Simulation summary

| formula | space group | method | result | expt. |
|---|---|---|---|---|
| BaSrTi$_{2}$O$_{6}$ | I4mm | HSE06, of the electrons alone, at long wavelengths | birefringence 0.082; refractive index 2.222 | Ba0.5Sr0.5TiO3 (alloy, cubic perovskite, Pm-3m): refractive index = 2.19 (at 850 nm, 298 K, average over 800-900 nm, polycrystalline PLD film on quartz, transmittance) |
| Y2CoSn6 | Cmmm | r2SCAN | density 7.25 g/cm³; energy above competing phases 15 meV/atom; cohesive energy 4.03 eV/atom; states at Fermi level 0.40 per eV per atom | - |